Simulation summary

Formula & System & Method & Remark & Mean O 1s binding energy shift in the initial-state approximation, relative to the same atoms without the defect [eV] \\
\hline
non-crystalline InGaZnO$_{4}$ & 12 O atoms (those within 4 Å of the defect) at an O vacancy (charge +2; the missing O was bonded to 2 In and 1 Ga; nearest metals In at 2.3 Å, Ga at 2.9 Å, In at 3.0 Å, Ga at 3.7 Å and Ga at 3.8 Å) & DFT-r2SCAN & not checked against measurements; a learned potential made the glass; without the cell's charged background, about 0.2 eV higher per unit of positive charge & 0.13 \\